| compound | symmetry | functional | theoretical VBM–CBM gap [eV] |
|---|---|---|---|
| LaB3C3 | Cmme, No. 67 | hybrid DFT (HSE06) | 0.00 |
| LiSrAs | P-6m2 | DD-RSH-CAM with spin-orbit coupling | 1.34 |
| CuZn6Be6GeS14 | R3 | r2SCANh | 1.61 |
| CuMg23Cd7GaO32 | Cm, No. 8 | r2SCANh | 0.93 |
| Cs2MgO2 | Ibam, No. 72 | hybrid DFT (HSE06) | 3.27 |
| CsLi10MgGeSb3S16 | P-1 | r2SCAN+rVV10 | 2.02 |
| CdBeSe2 | I-42d | hybrid DFT (HSE06) | 2.81 |
| Ca7Mn16BeAs16 | Cm | DFT (r2SCAN) | 0.00 |